r2SCAN predicts that Cu2 F9 Ti1 Tl1 (Cmm2) has a largest atomic magnetic moment of 0.72 μ_B, a saturation magnetization of 0.00 T and a ferromagnetic stabilization energy relative to the lowest competing magnetic order of -86 meV per magnetic atom.
PBEsol gives Al1 I7 In2 (P1) a net magnetic moment μ of 0.00 Bohr magnetons per atom.